Relaxed structures from a DFT study of Pb on Al's site in Al2O3 (R-3c)

They can include metastable forms and reference structures, such as a clean host or a free molecule. Learned potentials proposed many of the starting structures, and made any amorphous part.

A periodic cell (Al75O114Pb, net moment 1 μB), relaxed in DD-r2SCAN (32.2% exact exchange):
190
Lattice="4.7188 10.8976 -4.2966 7.0782 -9.5354 -4.2966 -11.797 -1.3622 -4.2966" pbc="T T T"
O -0.727 -1.474 -11.81
O 1.636 0.114 -11.829
O -0.906 1.365 -11.829
Al -0.001 0 -10.981
Al 0.013 -2.722 -10.498
Al -2.356 1.363 -10.502
Al 2.359 1.362 -10.507
O -1.629 -5.325 -9.661
O -3.801 -4.075 -9.658
O 0.916 -4.088 -9.662
O -1.627 -2.83 -9.67
O 3.079 -2.833 -9.673
O -3.979 -1.25 -9.68
O 0.728 -1.249 -9.673
O 5.437 -1.247 -9.676
O -1.44 0.001 -9.676
O 3.272 0.001 -9.68
O -3.984 1.254 -9.666
O 0.724 1.251 -9.68
O 5.435 1.255 -9.673
O -1.634 2.835 -9.673
O 3.081 2.833 -9.68
O -3.802 4.078 -9.663
O 0.913 4.08 -9.673
O -1.64 5.337 -9.662
Al -4.729 -5.429 -8.816
Al 0.005 -5.445 -8.823
Al -2.35 -1.36 -8.835
Al 2.362 -1.359 -8.836
Al 7.07 -1.355 -8.835
Al -4.71 2.719 -8.827
Al 0 2.719 -8.836
Al 4.714 2.726 -8.836
Al -2.36 6.804 -8.823
Al -2.354 -4.09 -8.355
Al 2.354 -4.082 -8.355
Al -4.702 -0.007 -8.354
Al 0.006 0.002 -8.356
Al 4.713 0.005 -8.356
Al 9.437 0.007 -8.355
Al -2.354 4.088 -8.354
Al 2.357 4.079 -8.356
Al -4.718 -8.156 -8.343
Al -4.735 8.166 -8.343
O -0.918 -9.538 -7.533
O -3.079 -8.285 -7.533
O -5.449 -6.701 -7.504
O -0.725 -6.71 -7.532
O 1.445 -5.451 -7.519
O -3.273 -5.445 -7.513
O -5.448 -4.209 -7.514
O -0.719 -4.204 -7.521
O 3.977 -4.187 -7.513
O -3.059 -2.624 -7.518
O 1.633 -2.618 -7.524
O 6.353 -2.604 -7.523
O -5.542 -1.429 -7.539
O -0.909 -1.362 -7.525
O 3.81 -1.378 -7.545
O 8.52 -1.337 -7.518
O -7.425 -0.11 -7.494
O -3.073 -0.114 -7.523
O 1.644 -0.116 -7.533
O 6.352 -0.106 -7.525
O -5.388 1.492 -7.508
O -0.74 1.475 -7.545
O 3.996 1.482 -7.533
O 8.718 1.48 -7.521
O -3.255 2.735 -7.513
O 1.436 2.72 -7.533
O 6.168 2.723 -7.524
O -5.437 3.977 -7.514
O -0.725 3.98 -7.524
O 4.006 3.989 -7.545
O 8.716 3.977 -7.519
O -7.789 5.56 -7.514
O -3.084 5.56 -7.519
O 1.634 5.554 -7.525
O -5.63 6.805 -7.504
O -0.923 6.81 -7.521
O -3.089 8.068 -7.532
Al -7.08 -6.815 -6.678
Al -2.359 -6.811 -6.685
Al 2.356 -6.809 -6.678
Al -4.684 -2.757 -6.684
Al -0.002 -2.731 -6.686
Al 4.72 -2.72 -6.689
Al 9.448 -2.678 -6.684
Al -2.357 1.358 -6.689
Al 2.359 1.362 -6.66
Al 7.084 1.364 -6.686
Al -4.716 5.449 -6.678
Al 4.713 5.448 -6.689
Al -0.005 5.453 -6.686
Al -2.36 9.534 -6.685
Al -7 1.419 -6.648
Al 2.35 -9.526 -6.202
Al -4.723 -5.462 -6.202
Al -0.001 -5.453 -6.205
Al 4.689 -5.425 -6.205
Al -7.006 -1.37 -6.194
Al -2.364 -1.374 -6.215
Al 2.361 -1.373 -6.224
Al 7.09 -1.36 -6.215
Al -4.684 2.737 -6.205
Al -0.011 2.727 -6.224
Al 4.726 2.731 -6.224
Al -9.468 2.791 -6.194
Al -2.363 6.813 -6.205
Al 2.351 6.821 -6.215
Al 7.071 6.774 -6.205
O 3.166 0.07 -5.452
O 0.837 1.309 -5.452
O 3.074 2.707 -5.452
O 3.082 -8.06 -5.366
O 0.913 -6.814 -5.377
O 5.616 -6.801 -5.367
O -1.639 -5.565 -5.379
O 3.072 -5.558 -5.366
O -8.716 -3.996 -5.367
O -3.997 -3.988 -5.373
O 0.718 -3.989 -5.369
O 5.432 -3.973 -5.364
O -6.157 -2.739 -5.365
O -1.453 -2.741 -5.383
O 3.268 -2.728 -5.367
O -8.716 -1.461 -5.424
O -3.989 -1.483 -5.361
O 0.709 -1.499 -5.39
O 5.461 -1.494 -5.382
O -1.665 0.103 -5.382
O -8.534 1.356 -5.424
O -3.798 1.368 -5.364
O 5.662 1.363 -5.39
O -6.339 2.623 -5.367
O -1.638 2.62 -5.367
O -3.991 4.204 -5.366
O 0.706 4.222 -5.39
O 5.446 4.194 -5.367
O -1.455 5.458 -5.369
O 3.281 5.476 -5.382
O 0.712 6.715 -5.383
O 5.443 6.691 -5.364
O 3.069 8.281 -5.361
O 0.903 9.542 -5.373
O 7.779 -5.534 -5.323
O -6.324 0.116 -5.323
Al -0.058 -0.049 -4.569
Al 4.789 -0.026 -4.569
Al 2.345 4.161 -4.569
Al 4.712 -8.17 -4.527
Al -2.363 -4.097 -4.539
Al 2.349 -4.092 -4.53
Al -9.438 0 -4.54
Al -4.697 -0.002 -4.519
Al -2.36 4.097 -4.53
Al 4.706 8.154 -4.519
Al 2.357 -6.818 -4.058
Al -4.725 -2.728 -4.058
Al -0.015 -2.736 -4.057
Al 4.71 -2.73 -4.06
Al -2.361 1.372 -4.06
Al 4.727 5.445 -4.06
Al -0.003 5.467 -4.057
Al -7.065 1.352 -4.046
Pb 2.359 1.362 -3.719
O 1.636 -5.36 -3.216
O -0.922 -4.093 -3.227
O 3.803 -4.092 -3.217
O -3.103 -2.851 -3.221
O 1.626 -2.892 -3.212
O -5.439 -1.255 -3.216
O -0.827 -1.298 -3.242
O 3.994 -1.24 -3.23
O 1.258 -0.326 -3.197
O -3.281 0.01 -3.217
O -0.712 1.247 -3.23
O -5.439 1.258 -3.208
O -3.086 2.838 -3.217
O 1.447 3.16 -3.197
O -0.959 4.124 -3.212
O 3.795 4.079 -3.23
O 1.648 5.451 -3.242
Al 2.369 -1.459 -2.351
Al -2.406 -1.377 -2.387
Al -0.089 2.764 -2.351
Al -0.044 -0.06 -1.898
O -1.653 -0.111 -1.068
O 0.733 1.467 -1.127
O 0.902 -1.394 -1.026

A periodic cell (Al75O114Pb, charge -1), relaxed in DD-r2SCAN (32.2% exact exchange):
190
Lattice="4.7188 10.8976 -4.2966 7.0782 -9.5354 -4.2966 -11.797 -1.3622 -4.2966" pbc="T T T"
O -0.729 -1.472 -11.806
O 1.636 0.116 -11.83
O -0.906 1.367 -11.831
Al 0 0.002 -10.982
Al 0.018 -2.719 -10.499
Al -2.354 1.364 -10.504
Al 2.359 1.362 -10.512
O -1.63 -5.319 -9.661
O 0.916 -4.089 -9.663
O -1.621 -2.825 -9.669
O 3.077 -2.832 -9.678
O -3.97 -1.247 -9.685
O 0.73 -1.248 -9.675
O 5.436 -1.246 -9.678
O -1.438 0.002 -9.678
O 3.272 0.002 -9.684
O -3.977 1.257 -9.668
O 0.724 1.252 -9.684
O 5.434 1.257 -9.675
O -1.633 2.838 -9.678
O 3.081 2.834 -9.684
O -3.8 4.078 -9.665
O 0.913 4.078 -9.675
O -1.641 5.338 -9.663
O -3.802 -4.065 -9.65
Al -4.731 -5.424 -8.812
Al 0.005 -5.449 -8.828
Al -2.348 -1.356 -8.832
Al 2.363 -1.357 -8.834
Al 7.067 -1.355 -8.832
Al -4.706 2.717 -8.828
Al 0.002 2.718 -8.834
Al 4.711 2.726 -8.834
Al -2.363 6.807 -8.828
Al -4.715 -8.155 -8.352
Al -2.35 -4.092 -8.356
Al 2.352 -4.081 -8.357
Al 0.013 0.005 -8.353
Al 4.707 0.009 -8.353
Al 9.437 0.012 -8.356
Al -2.351 4.09 -8.357
Al 2.357 4.073 -8.352
Al -4.737 8.168 -8.352
Al -4.712 -0.017 -8.347
O 3.813 -1.387 -7.559
O -0.749 1.478 -7.559
O 4.013 3.996 -7.559
O -0.918 -9.538 -7.534
O -3.078 -8.285 -7.534
O -5.45 -6.704 -7.501
O -0.724 -6.71 -7.534
O 1.445 -5.452 -7.523
O -3.27 -5.444 -7.509
O -5.447 -4.218 -7.511
O -0.715 -4.206 -7.524
O 3.968 -4.183 -7.513
O -3.043 -2.629 -7.514
O 1.632 -2.62 -7.529
O 6.354 -2.602 -7.523
O -5.495 -1.47 -7.549
O -0.906 -1.36 -7.527
O 8.517 -1.32 -7.514
O -7.302 -0.115 -7.5
O -3.072 -0.115 -7.523
O 1.648 -0.117 -7.538
O 6.35 -0.104 -7.527
O -5.364 1.506 -7.508
O 3.996 1.486 -7.538
O 8.718 1.485 -7.524
O -3.248 2.742 -7.513
O 1.434 2.718 -7.538
O 6.171 2.724 -7.529
O -5.436 3.982 -7.517
O -0.726 3.983 -7.529
O 8.717 3.979 -7.523
O -7.781 5.565 -7.511
O -3.086 5.561 -7.523
O 1.633 5.551 -7.527
O -5.626 6.806 -7.501
O -0.926 6.809 -7.524
O -3.091 8.068 -7.534
Al -7.079 -6.814 -6.681
Al -2.358 -6.812 -6.685
Al 2.356 -6.808 -6.681
Al -4.667 -2.772 -6.683
Al 0 -2.732 -6.684
Al 4.718 -2.717 -6.69
Al 9.452 -2.655 -6.683
Al -6.992 1.41 -6.663
Al -2.353 1.359 -6.69
Al 7.085 1.367 -6.684
Al 4.712 5.445 -6.69
Al -4.716 5.45 -6.681
Al -0.008 5.453 -6.684
Al -2.361 9.535 -6.685
Al 2.359 1.362 -6.606
Al 2.345 -9.522 -6.202
Al -4.724 -5.468 -6.202
Al -0.002 -5.454 -6.207
Al 4.688 -5.422 -6.208
Al -6.984 -1.365 -6.213
Al -2.357 -1.373 -6.21
Al 2.363 -1.365 -6.224
Al 7.086 -1.354 -6.21
Al -4.681 2.738 -6.208
Al -0.005 2.723 -6.224
Al 4.719 2.729 -6.224
Al -9.483 2.808 -6.213
Al -2.364 6.815 -6.207
Al 2.348 6.814 -6.21
Al 7.07 6.771 -6.208
O 3.177 0.057 -5.478
O 0.82 1.307 -5.478
O 3.08 2.723 -5.478
O 3.083 -8.059 -5.367
O 0.914 -6.816 -5.381
O 5.615 -6.797 -5.371
O -1.64 -5.566 -5.382
O 3.071 -5.559 -5.368
O -8.719 -3.998 -5.371
O -3.996 -3.994 -5.373
O 0.717 -3.995 -5.371
O 5.43 -3.97 -5.364
O -6.152 -2.74 -5.364
O -1.455 -2.749 -5.388
O 3.265 -2.73 -5.369
O -8.711 -1.466 -5.423
O -3.98 -1.486 -5.353
O 0.702 -1.51 -5.404
O 5.457 -1.489 -5.382
O -1.66 0.106 -5.382
O -8.531 1.363 -5.423
O -3.795 1.368 -5.364
O 5.675 1.364 -5.404
O -6.335 2.623 -5.371
O -1.639 2.624 -5.369
O -3.991 4.206 -5.368
O 0.7 4.234 -5.404
O 5.45 4.193 -5.369
O -1.46 5.463 -5.371
O 3.28 5.471 -5.382
O 0.706 6.721 -5.388
O 5.441 6.688 -5.364
O 3.062 8.276 -5.353
O 0.897 9.544 -5.373
O 7.776 -5.525 -5.305
O -6.314 0.115 -5.305
Al -9.438 0 -4.551
Al -0.03 -0.038 -4.573
Al 4.766 -0.006 -4.573
Al 2.34 4.132 -4.573
Al 4.716 -8.168 -4.531
Al -2.361 -4.1 -4.535
Al 2.346 -4.094 -4.531
Al -4.692 -0.002 -4.516
Al -2.36 4.102 -4.531
Al 4.703 8.151 -4.516
Al 2.358 -6.82 -4.06
Al -4.729 -2.73 -4.059
Al -0.019 -2.722 -4.05
Al 4.71 -2.722 -4.062
Al -7.065 1.35 -4.055
Al -2.354 1.369 -4.062
Al 4.721 5.441 -4.062
Al 0.011 5.464 -4.05
Pb 2.359 1.362 -3.581
O -0.885 -1.317 -3.253
O 1.661 5.512 -3.253
O 1.638 -5.369 -3.216
O -0.924 -4.093 -3.226
O 3.806 -4.094 -3.22
O -3.116 -2.861 -3.217
O 1.626 -2.918 -3.211
O -5.439 -1.257 -3.213
O 3.995 -1.243 -3.229
O 1.191 -0.43 -3.204
O -3.289 0.015 -3.215
O -0.715 1.249 -3.229
O -5.441 1.261 -3.205
O -3.09 2.837 -3.22
O 1.391 3.27 -3.204
O -0.982 4.137 -3.211
O 3.798 4.082 -3.229
Al 2.357 -1.461 -2.366
Al -2.427 -1.384 -2.386
Al -0.085 2.776 -2.366
Al -0.05 -0.081 -1.916
O -1.657 -0.113 -1.068
O 0.726 1.466 -1.126
O 0.896 -1.401 -1.009

A periodic cell (Al75O114Pb, net moment 1 μB), relaxed in r2SCAN:
190
Lattice="4.7594 10.9914 -4.332 7.1392 -9.6175 -4.332 -11.8986 -1.3739 -4.332" pbc="T T T"
O -0.734 -1.487 -11.906
O 1.649 0.116 -11.926
O -0.914 1.377 -11.926
Al -0.002 0 -11.074
Al 0.013 -2.745 -10.582
Al -2.377 1.375 -10.586
Al 2.379 1.374 -10.591
O 3.106 -2.858 -9.753
O -4.013 -1.261 -9.76
O 0.734 -1.26 -9.753
O 5.484 -1.258 -9.756
O -1.453 0.001 -9.756
O 3.301 0.001 -9.76
O 0.73 1.262 -9.76
O 5.483 1.266 -9.753
O -1.649 2.86 -9.753
O 3.107 2.858 -9.76
O 0.921 4.115 -9.753
O -1.643 -5.37 -9.74
O -3.833 -4.11 -9.737
O 0.924 -4.124 -9.741
O -1.641 -2.854 -9.749
O -4.018 1.265 -9.745
O -3.834 4.113 -9.742
O -1.654 5.383 -9.741
Al -4.77 -5.475 -8.89
Al 0.006 -5.493 -8.897
Al -2.37 -1.372 -8.91
Al 2.383 -1.371 -8.912
Al 7.131 -1.367 -8.91
Al -4.751 2.742 -8.901
Al 0.001 2.743 -8.912
Al 4.754 2.749 -8.912
Al -2.38 6.862 -8.897
Al -4.758 -8.225 -8.408
Al -2.374 -4.125 -8.421
Al 2.374 -4.118 -8.421
Al -4.742 -0.007 -8.42
Al 0.006 0.002 -8.423
Al 4.754 0.005 -8.423
Al 9.518 0.007 -8.421
Al -2.374 4.124 -8.421
Al 2.377 4.115 -8.423
Al -4.777 8.235 -8.408
O -0.926 -9.621 -7.594
O -3.105 -8.357 -7.594
O -5.496 -6.758 -7.565
O -0.731 -6.768 -7.594
O -3.301 -5.491 -7.574
O 1.457 -5.498 -7.581
O -5.494 -4.245 -7.576
O -0.725 -4.24 -7.583
O 4.011 -4.223 -7.575
O -3.085 -2.647 -7.58
O 1.647 -2.641 -7.586
O 6.408 -2.627 -7.585
O -5.589 -1.441 -7.601
O -0.917 -1.374 -7.587
O 3.843 -1.391 -7.609
O 8.593 -1.348 -7.58
O -7.483 -0.113 -7.551
O -3.1 -0.116 -7.585
O 1.659 -0.117 -7.596
O 6.407 -0.107 -7.587
O -5.434 1.505 -7.57
O -0.747 1.488 -7.609
O 4.031 1.495 -7.596
O 8.793 1.493 -7.583
O 1.448 2.743 -7.596
O 6.222 2.747 -7.586
O -3.284 2.759 -7.575
O -5.484 4.012 -7.575
O -0.731 4.015 -7.586
O 4.042 4.024 -7.609
O 8.791 4.011 -7.581
O -7.856 5.608 -7.576
O -3.111 5.608 -7.581
O 1.648 5.602 -7.587
O -5.678 6.863 -7.565
O -0.931 6.869 -7.583
O -3.116 8.138 -7.594
Al -7.141 -6.873 -6.735
Al -2.379 -6.869 -6.742
Al 2.377 -6.867 -6.735
Al -4.724 -2.781 -6.741
Al -0.003 -2.754 -6.742
Al 4.761 -2.743 -6.746
Al 9.529 -2.701 -6.741
Al -7.061 1.433 -6.703
Al -2.377 1.37 -6.746
Al 2.379 1.374 -6.716
Al 7.145 1.375 -6.743
Al -4.757 5.496 -6.735
Al -0.005 5.5 -6.742
Al 4.754 5.495 -6.746
Al -2.38 9.616 -6.742
Al 2.37 -9.608 -6.25
Al -4.764 -5.509 -6.25
Al -0.001 -5.5 -6.254
Al 4.73 -5.471 -6.254
Al -2.385 -1.386 -6.264
Al 2.381 -1.386 -6.275
Al 7.151 -1.372 -6.264
Al -4.724 2.76 -6.254
Al -0.012 2.752 -6.275
Al 4.769 2.755 -6.275
Al 7.132 6.832 -6.254
Al -2.383 6.872 -6.254
Al 2.371 6.879 -6.264
Al -7.067 -1.382 -6.241
Al -9.549 2.815 -6.241
O -8.791 -1.473 -5.468
O 3.197 0.068 -5.506
O 0.839 1.319 -5.506
O -8.608 1.367 -5.468
O 3.102 2.735 -5.506
O 3.109 -8.129 -5.409
O 0.921 -6.873 -5.421
O 5.664 -6.859 -5.411
O -1.653 -5.613 -5.424
O 3.099 -5.606 -5.41
O 7.845 -5.582 -5.364
O -8.791 -4.03 -5.411
O -4.032 -4.022 -5.417
O 0.724 -4.023 -5.413
O 5.479 -4.007 -5.408
O -6.209 -2.762 -5.408
O -1.466 -2.764 -5.428
O 3.296 -2.752 -5.411
O -4.023 -1.496 -5.405
O 0.715 -1.512 -5.434
O 5.508 -1.507 -5.426
O -6.377 0.117 -5.364
O -1.68 0.104 -5.426
O -3.831 1.38 -5.408
O 5.71 1.375 -5.435
O -6.393 2.645 -5.411
O -1.652 2.642 -5.411
O -4.026 4.24 -5.41
O 5.494 4.231 -5.411
O 0.712 4.258 -5.435
O -1.467 5.505 -5.413
O 3.309 5.524 -5.426
O 5.489 6.749 -5.408
O 0.718 6.772 -5.428
O 3.095 8.353 -5.405
O 0.912 9.624 -5.417
Al 4.753 -8.24 -4.565
Al -2.383 -4.132 -4.578
Al 2.369 -4.127 -4.569
Al -9.519 0 -4.579
Al -4.737 -0.002 -4.558
Al -0.058 -0.048 -4.609
Al 4.829 -0.026 -4.609
Al -2.38 4.133 -4.569
Al 2.367 4.195 -4.609
Al 4.746 8.224 -4.558
Al 2.378 -6.876 -4.089
Al -4.766 -2.752 -4.089
Al -0.015 -2.76 -4.088
Al 4.751 -2.754 -4.092
Al -7.124 1.363 -4.076
Al -2.381 1.384 -4.092
Al -0.003 5.514 -4.088
Al 4.768 5.492 -4.092
Pb 2.379 1.374 -3.749
O -0.931 -4.128 -3.253
O -0.834 -1.31 -3.269
O 4.029 -1.251 -3.257
O -0.719 1.258 -3.257
O 3.828 4.115 -3.257
O 1.662 5.498 -3.269
O 1.651 -5.406 -3.243
O 3.836 -4.127 -3.243
O -3.13 -2.875 -3.248
O 1.64 -2.917 -3.238
O -5.486 -1.266 -3.242
O 1.263 -0.334 -3.219
O -3.309 0.01 -3.244
O -5.485 1.269 -3.233
O -3.113 2.863 -3.243
O 1.458 3.194 -3.219
O -0.967 4.159 -3.238
Al 2.391 -1.472 -2.371
Al -2.427 -1.389 -2.409
Al -0.091 2.786 -2.371
Al -0.044 -0.06 -1.909
O -1.668 -0.112 -1.076
O 0.739 1.479 -1.136
O 0.91 -1.406 -1.032
